First-principles data

| Formula | Space group | Functional | Formation energy from the elements [eV per atom] |
|---|---|---|---|
| Li$_2$Cl$_3$ | No. 167 | PET-OMAD-S (machine-learned potential) | -1.28 |